gaseous EtCpH⁺, doublet, cation of: 1-ethylcyclopentadiene by ωB97X-D3(BJ) → spin population (Hirshfeld) of the CH<sub>3</sub> moiety 0.01, minimum stockholder (Hirshfeld) spin population summed over the atoms of one CH<sub>2</sub> group 0.04, Hirshfeld spin pop. per CH<sub>2</sub> group (max) 0.08, Hirshfeld atomic spin population of the C with no bonded H neighbors 0.28, minimum stockholder (Hirshfeld) spin population summed over the atoms of one CH group 0.06, Hirshfeld spin pop. per CH group (max) 0.39